First-principles data

Compound  Space group  Case  Theory  Result
TiTaCu  P4/nmm  -  PET-OMat-S (machine-learned potential)  formation energy -0.07 eV/atom
CaClI  No. 12  +3% axial strain in the [001] direction  SCAN  calculated smallest direct gap 4.615 eV
Co2ZrGe2  No. 139  biaxial ε∥ = -1.6%, (110) plane  PET-OMat-S (machine-learned potential)  volume 14.5 Å³/atom
BeCd2Se3  P3m1  -  DFT-r2SCAN  density 5.252 g/cm³; mean distance to the nearest neighbour 2.442 Å; lattice constant a 4.089 Å; lattice constant c 20.56 Å; mean distance from the Se site to its first shell of neighbours 2.511 Å